Calculations on MoPt in Pmma (+0.75% biaxial strain in the (010) plane) with PBEsol yield a longest Pt bond length in the first coordination shell of 2.822 Å and an out-of-plane strain ε_⊥ for the (010) orientation of -0.419 %.